Simulation summary

* near-interface regular Hf–O bond, a-HfO₂ on a-In₃GaZn₂O₈, 0.8 Å into the amorphous HfO2 from interface 1, total charge 0, reaction: Hf-O + H2 → Hf-H + H-O: HSE06 (remark: one path at one site in one model; not checked against measurements) forward activation energy 0.52 eV, reverse activation energy 0.48 eV, ΔE_rxn 0.04 eV
* O-vacancy defect near the interface of an amorphous HfO₂ film on amorphous InGaZn₄O₇, 0.6 Å into the amorphous InGaZn4O7 from interface 1, total charge +1, reaction: H in the O vacancy → the vacancy + H on a nearby anion: HISS (remark: one path at one site in one model; not checked against measurements) forward activation energy 1.15 eV, reverse activation energy 0.12 eV, ΔE_rxn 1.03 eV
* near-interface regular oxygen atom, a-SiO₂ on a-InGaZnO₄, model no. 2, 5.7 Å into the amorphous SiO2 from interface 1, total charge +1, reaction: O-H → H on another O, sought towards the channel's middle: HISS (remark: one path at one site in one model; may include a change elsewhere in the stack; not checked against measurements) forward activation energy 1.08 eV, reverse activation energy 1.23 eV, ΔE_rxn -0.15 eV
* regular Si-O bond near the interface of SiO2 on GaN(1-100), 1.3 Å into the amorphous SiO2 from interface 1, total charge 0, reaction: Si-O + H2 → Si-H + H-O: r2SCAN+rVV10 (remark: one path at one site in one model; not checked against measurements) forward activation energy 2.88 eV, reverse activation energy 1.34 eV, ΔE_rxn 1.55 eV
* a Si dangling bond (backed by three O) near the interface of SiO2 on the polar faces of 4H-SiC, 4.6 Å into the amorphous SiO2 from interface 1, the Si face, (0001), of 4H-SiC against SiO2, total charge 0, reaction: Si-H + HF → Si-F + H2: r2SCAN+rVV10 (remark: one path at one site in one model; not checked against measurements) forward activation energy 1.59 eV, reverse activation energy 2.68 eV, ΔE_rxn -1.09 eV
* regular Si-O bond near the interface of SiO2 on Si0.5Ge0.5(001) strained to Si, 0.6 Å into the Si0.5Ge0.5 from interface 1, total charge 0, reaction: Si-O + H2 → Si-H + H-O: r2SCAN+rVV10 (remark: one path at one site in one model; the reactants have a lower arrangement; not checked against measurements) forward activation energy 2.33 eV, ΔE_rxn 1.66 eV
* oxygen vacancy (V_O) in the vicinity of the β-Ga₂O₃(2̄01)/amorphous Al₂O₃ interface, 3.3 Å into the β-Ga2O3 from interface 1, total charge +1, reaction: H in the O vacancy → the vacancy + H on a nearby anion: HISS (remark: one path at one site in one model; not checked against measurements) forward activation energy 2.70 eV
* a Si dangling bond (backed by two O and one Si) near the interface of SiO2 on Si(110), 1.4 Å into the amorphous SiO2 from interface 1, total charge +1, reaction: Si-H + H on an anion → bare Si + H2: HSE06 (remark: one path at one site in one model; this method missed its lab check) forward activation energy 0.45 eV, reverse activation energy 0.33 eV, ΔE_rxn 0.12 eV
* Si dangling bond (backed by two O and one Ge) near the interface of SiO2 on Ge(001), 1.1 Å into the amorphous SiO2 from interface 2, total charge 0, reaction: Si• + HF → Si-F + H: HISS (remark: one path at one site in one model; the released atom ends up bonded, not free; not checked against measurements) forward activation energy 0.29 eV
* Ga DB backed by three N atoms near the interface of SiO₂ with the polar faces of Al₀.₂₅Ga₀.₇₅N, 0.6 Å into the Al0.25Ga0.75N from interface 1, the metal face, (0001), of Al0.25Ga0.75N against SiO2, total charge +1, reaction: Ga-H + H on an anion → bare Ga + H2: r²SCAN (remark: one path at one site in one model; the reactants have a lower arrangement; not checked against measurements) forward activation energy 0.23 eV, ΔE_rxn 0.02 eV
* O-vacancy defect near the interface of an amorphous Al₂O₃ film on amorphous SiO₂, 1.2 Å into the amorphous Al2O3 from interface 1, total charge 0, reaction: the O vacancy + H2 → 2 H on its cations: HISS (remark: one path at one site in one model; not checked against measurements) forward activation energy 0.31 eV, reverse activation energy 2.88 eV, ΔE_rxn -2.57 eV
* N dangling bond (backed by two Si) near the interface of Si₂N₂O on Si(001), 4.6 Å into the amorphous Si2N2O from interface 1, total charge 0, reaction: N-H + H′2 → N-H′ + HH′: r2SCAN+rVV10 (remark: one path at one site in one model; more than one step, with one saddle converged; not checked against measurements) forward activation energy 1.59 eV, reverse activation energy 1.59 eV
* O-vacancy defect near the interface of an amorphous Al₂O₃ film on amorphous In₃GaZn₂O₈, 0.4 Å into the amorphous Al2O3 from interface 2, total charge +2, reaction: H in the O vacancy + H on a nearby anion → the vacancy + H2: HISS (remark: one path at one site in one model; not checked against measurements) forward activation energy 0.84 eV, reverse activation energy 0.39 eV, ΔE_rxn 0.45 eV
* Si DB backed by three N atoms near the interface of Si₃N₄ with the polar faces of GaN, 1.0 Å into the amorphous Si3N4 from interface 2, the N face, (000-1), of GaN against Si3N4, total charge 0, reaction: Si-H + H′2 → Si-H′ + HH′: HSE06 (remark: one path at one site in one model; not checked against measurements) forward activation energy 1.82 eV, reverse activation energy 2.49 eV, ΔE_rxn -0.68 eV
* Si dangling-bond defect of the N_2O≡Si type near the interface of Si₄O₅N₂ on Si(001), 4.1 Å into the amorphous Si4O5N2 from interface 1, total charge 0, reaction: Si• + HCl → Si-Cl + H: HSE06 (remark: one path at one site in one model; the released atom ends up bonded, not free; not checked against measurements) forward activation energy 0.04 eV
* an O vacancy near the interface of amorphous Al2O3 on amorphous InGaZn4O7, 0.2 Å into the amorphous Al2O3 from interface 1, total charge +2, reaction: H in the O vacancy + H on a nearby anion → the vacancy + H2: HISS (remark: one path at one site in one model; not checked against measurements) forward activation energy 1.83 eV, reverse activation energy 0.32 eV, ΔE_rxn 1.51 eV
* SiO₂ on biaxially strained Si₀.₇₅Ge₀.₂₅(001) (in-plane lattice constant of Si), Si dangling bond (backed by two Si and one Ge, a model of the Pb1 centre) near the interface, 1.0 Å into the Si0.75Ge0.25 from interface 1, total charge +1, reaction: Si-H + H in a bond of the channel → bare Si + H2: HISS (remark: one path at one site in one model; the H2 is bound to the site; the reactants have a lower arrangement; the same calculation in HSE06 missed its lab check) forward activation energy 0.80 eV, ΔE_rxn 0.24 eV
* V_O near the a-Al₂O₃/bixbyite-In₂O₃(001) interface, 1.9 Å into the amorphous Al2O3 from interface 2, total charge +1, reaction: H in the O vacancy → the vacancy + H on a nearby anion: HSE06 (remark: one path at one site in one model; not checked against measurements) forward activation energy 2.19 eV
* •Ge≡O3 defect near the GeO₂/Ge(001) interface, 3.7 Å into the amorphous GeO2 from interface 2, total charge 0, reaction: Ge• + HCl → Ge-Cl + H: HSE06 (remark: one path at one site in one model; the released atom ends up bonded, not free; an end point may not be fully relaxed; more than one step, with one saddle converged; the path dips below its start; not checked against measurements) forward activation energy 1.38 eV
* interface-adjacent O vacancy for o-Hf₀.₅Zr₀.₅O₂(100) on a-SiO₂, 5.0 Å into the amorphous SiO2 from interface 1, total charge +1, reaction: Si-H-Si → Si-Si + H on a nearby anion: HSE06 (remark: one path at one site in one model; not checked against measurements) forward activation energy 1.49 eV
* threefold-coordinated Si atom bonded to two Si and one O, close to the HfSiO₄/Si(001) interface, 0.7 Å into the Si from interface 1, the upper (001) face of Si against HfSiO4, total charge 0, reaction: Si• + H2 → Si-H + H: r2SCAN+rVV10 (remark: one path at one site in one model; the released atom ends up bonded, not free; the same calculation in HSE06 missed its lab check) forward activation energy 0.64 eV
* O-vacancy defect near the interface of an amorphous Al₂O₃ film on amorphous InGa₃Zn₂O₈, 1.1 Å into the amorphous InGa3Zn2O8 from interface 1, total charge +1, reaction: H in the O vacancy → the vacancy + H on a nearby anion: HISS (remark: one path at one site in one model; not checked against measurements) forward activation energy 1.51 eV, reverse activation energy 0.77 eV, ΔE_rxn 0.74 eV
* near-interface regular In–O bond, a-Al₂O₃ on a-InGaZnO₄, 2.0 Å into the amorphous InGaZnO4 from interface 1, total charge 0, reaction: In-O + NH3 → In-NH2 + H-O: HISS (remark: one path at one site in one model; the bonds that change differ from those named; an end point may not be fully relaxed; more than one step, with one saddle converged; not checked against measurements) forward activation energy 0.93 eV
* near-interface regular Ga–O bond, a-HfO₂ on a-InGa₃Zn₂O₈, 2.2 Å into the amorphous InGa3Zn2O8 from interface 1, total charge 0, reaction: Ga-O + HF → Ga-F + H-O: HSE06 (remark: one path at one site in one model; the bonds that change differ from those named; an end point may not be fully relaxed; more than one step, with one saddle converged; the path dips below its start; not checked against measurements) forward activation energy 0.79 eV